Compound  Symmetry  Functional  Magnetization M [μB per atom]
tetragonal BaIr2Ge2  I4/mmm, no. 139  r2SCAN+rVV10  0.00
LiSi2As3  Cc  r²SCAN  0.00